| crystal | symmetry | method | formation energy from the elements [eV per atom] |
|---|---|---|---|
| W3O12B2 | P-3 | r2SCAN | -2.31 |
| Sr2BeAl | R3m | r²SCAN+rVV10 | 0.01 |